Simulation summary

According to vdW-DF3-opt1, Nb5Te2 in I4/mmm, No. 139 has an E_form of -0.22 eV per atom.

At the HSE06 level, Mo2WIr3AlGe2 in Pm, No. 6 (remark: doubtful: it includes the strain energy of another functional's geometry) shows an E_form of -0.11 eV per atom.

At the r2SCAN level, Pd5SnGe in P4/mmm, No. 123 shows an E_form of -0.53 eV per atom.

At the r²SCAN+rVV10 level, HfSnPt2Se8 in P2/m shows an E_form of -0.68 eV per atom.